Mo (bcc) sigma-5 (310)[001] symmetric tilt boundary containing Li, one segregated atom for every 0.78 nm² of boundary | DFT-r2SCAN (remark: not checked against measurements) | free-surface segregation energy from a substitutional site in bulk Mo (negative if bound) (solute at its most stable site on either fracture surface): -2.27 eV